Sn7Se5Te2 in R-3m, rhombohedral | rev-vdW-DF2 | atomic volume: 29.8 Å3/atom
ordered Sn0.125Si0.875 in P3m1, trigonal, +3.6% biaxial strain in the (0001) plane | DFT-PBEsol | atomic volume: 22.9 Å3/atom